DFT results

DFT (r2SCAN) run on an extra Ti atom in amorphous HfO2, charge 0, mean over cells' lowest sites (remark: this method missed its lab check; a learned potential made the glass; an electronic state is unsure) finished: nearest-neighbor distance of Ti = 2.02 Å
DFT (PBEsol) run on low-cristobalite SiO2(101) (single-silanol coverage: 4.9 nm⁻²), band of the umbrella of CH3 bonded to Si (3 modes per cell) at the reacting site before the step O-SiMe3* + ZrCl4 → O-ZrCl3* + SiMe3Cl (earlier: SiMe3(NMe2) binds at O-H and loses NMe2 as HNMe2), supercell cross-section 1.6 nm² (remark: not checked against measurements; rough, from few k-points) finished: per-cell infrared absorption intensity summed over x and y in the surface plane = 99 km/mol
rev-vdW-DF2 run on solid-phase Fe(C11H18NS)(C5H5), ordered model of a disordered molecular solid, P21/c symmetry, primitive-cell Z = 4 finished: mean r(Fe–C) = 2.038 Å, min. intermol. C-H dist. = 2.65 Å, smallest intermolecular H–H separation = 2.12 Å, min. intermol. S-H dist. = 2.89 Å
DFT (r2SCAN) run on p(2×2) asymmetric-dimer model of clean Si(100), one impact of a neutral 35 eV Ar atom, normally incident, offset 0.1 Å from the centre of the widest interatomic gap at the top, straight-line path 2.00 Å from one Si 1.4 Å below the top and 0.10 Å from a second Si 2.7 Å below the top, Ts = 0 K, at maximum projectile force (remark: not checked against measurements; one trajectory, not a mean) finished: P.E. w.r.t. the resting slab and a non-interacting projectile = 17.90 eV
DFT (r2SCAN) run on baddeleyite-type HfO2, complex formed by calcium incorporated on the hafnium sublattice and silicon incorporated on the hafnium sublattice (Ca_Hf–Si_Hf), charge -2, atom: Si with 4 O at 1.62 to 1.72 Å, part of the defect finished: ground-state Bader charge of Si = 3.16 e
optB88-vdW//rev-vdW-DF2 run on the reaction MoOCl3* → MoOCl2* + Cl* on Mo(110) precovered with 8.0 Cl per nm², 1.12 nm² cell (remark: the same calculation in rev-vdW-DF2 missed its lab check on clean surfaces' barriers; the layer rearranges into a higher form than its reference, and a lower one may exist; the barrier may be too high, as the path starts above the reactants' lowest state) finished: activation energy from the adsorbed reactant = 0.98 eV
hybrid DFT (HSE06) run on cubic O3Sc2 (space group Ia-3, no. 206), complex formed by fluorine incorporated on the oxygen sublattice and fluorine incorporated on the oxygen sublattice (F_O–F_O), lowest formation energy configuration for each q (remark: the pair may not be bound; not checked against measurements) finished: lowest principal value of the force dipole tensor at defect charge q = +2, Fermi level at the top of the valence band (positive when it dilates the crystal) = 2.1 eV, second-largest principal value of the elastic dipole tensor Pij at q = +2 with the Fermi level at the valence band edge (positive sign for expansion) = 4.3 eV, maximum eigenvalue of the elastic dipole tensor Pij for q = +2 and EF = E_VBM (positive = expansive) = 4.8 eV
r2SCAN with a full core hole run on a-In-Zn-O (cation ratio In:Zn = 2:1), O atom (neighbours In at 2.03 Å (which has 5 O), In at 2.15 Å (6 O), In at 2.18 Å (6 O)), quenched, defect-free, sample ID 5, 1 eV broadening applied, energy calibrant: measured ZnO peak (remark: such values missed their lab check; a learned potential made the glass) finished: O K-edge XANES onset energy at σ = 0.25 Mb = 531.03 eV, center of gravity of the O K-edge absorption from 528 to 548 eV = 538.50 eV, 1st peak energy in O K-XANES (of 4 peaks) = 533.2 eV, energy of the 2nd of 4 maxima in the oxygen K-edge X-ray absorption spectrum = 537.3 eV, energy of the 3rd of 4 peaks in the O K-edge XAS spectrum = 540.0 eV, X-ray absorption peak energy Ep (O K edge, 4th of 4 peaks) = 546.6 eV